First-principles data

r²SCAN run on CuAu3Ag2In4Sn2 (Fmm2) finished: average distance d_avg from Cu to the 8 nearest atoms = 2.694 Å
r²SCAN run on CuMn₂V₆Ti₆ (No. 69) finished: average distance d_avg from Cu to the 8 nearest atoms = 2.643 Å
r²SCAN run on AuCu₂Pt₂Ba (No. 66) finished: average distance d_avg from Cu to the 8 nearest atoms = 2.708 Å
r²SCAN run on Ni₃Cu₂Ag₄ (No. 8) finished: average distance d_avg from Cu to the 8 nearest atoms = 2.472 Å, average distance d_avg from Ni to the 8 nearest atoms = 2.517 Å
r²SCAN run on Al₆NiCuRh₄ (No. 12) finished: average distance d_avg from Cu to the 8 nearest atoms = 2.565 Å, average distance d_avg from Ni to the 8 nearest atoms = 2.557 Å